DFT results

formula & space group & system & theory & result \\
\hline
Hg$_{2}$Ge$_{2}$SeS & P2$_{1}$/m & 2/2 SL & PBEsol & mass per unit volume 8.046 g/cm3; ⟨d$_{NN}$⟩ 2.583 Å; lattice parameter a 6.930 Å; unit-cell parameter b 5.520 Å; c-axis lattice parameter 7.414 Å; conventional unit-cell parameter β 106.9 degrees \\
Nb2Co & I4/mcm & - & r2SCAN & mass per unit volume 8.801 g/cm3; ⟨d$_{NN}$⟩ 2.569 Å; lattice parameter a 6.079 Å; c-axis lattice parameter 4.999 Å; Nb–neighbour distance averaged over the 15 closest atoms 2.976 Å \\
AuCuTi & P6/mmm & 2/2 SL & r2SCAN & mass per unit volume 11.18 g/cm3; ⟨d$_{NN}$⟩ 2.522 Å; lattice parameter a 4.502 Å; c-axis lattice parameter 10.43 Å; Au–neighbour distance averaged over the 11 closest atoms 2.800 Å; Cu–neighbour distance averaged over the 11 closest atoms 2.741 Å \\
PtCsFrH$_{2}$ & P4/mmm & 2/2 SL & HSE06 & mass per unit volume 6.638 g/cm3; ⟨d$_{NN}$⟩ 2.284 Å; lattice parameter a 4.527 Å; c-axis lattice parameter 13.50 Å; Fr–neighbour distance averaged over the 5 closest atoms 3.209 Å; Cs–neighbour distance averaged over the 5 closest atoms 3.217 Å \\
CsRbMgCdSb2 & Pm & 2 + 2 superlattice & r2SCAN & mass per unit volume 4.627 g/cm3; ⟨d$_{NN}$⟩ 3.211 Å; lattice parameter a 8.877 Å; unit-cell parameter b 4.920 Å; c-axis lattice parameter 9.838 Å; conventional unit-cell parameter β 90.02 degrees \\
GaScGeTe & P2/m & 1/1 SL & r2SCAN & mass per unit volume 5.584 g/cm3; ⟨d$_{NN}$⟩ 2.698 Å; lattice parameter a 7.203 Å; unit-cell parameter b 3.940 Å; c-axis lattice parameter 7.213 Å; conventional unit-cell parameter β 113.8 degrees \\
TiZrHfN & Cm & 1/1 SL & r2SCAN & mass per unit volume 8.388 g/cm3; ⟨d$_{NN}$⟩ 2.182 Å; lattice parameter a 16.29 Å; unit-cell parameter b 3.174 Å; c-axis lattice parameter 5.079 Å; conventional unit-cell parameter β 90.49 degrees \\
CdZnLa$_{2}$Si$_{2}$ & Imm2 & 1/1 SL & r2SCAN & mass per unit volume 5.951 g/cm3; ⟨d$_{NN}$⟩ 2.736 Å; lattice parameter a 4.287 Å; unit-cell parameter b 4.414 Å; c-axis lattice parameter 15.09 Å; Zn–neighbour distance averaged over the 3 closest atoms 2.438 Å \\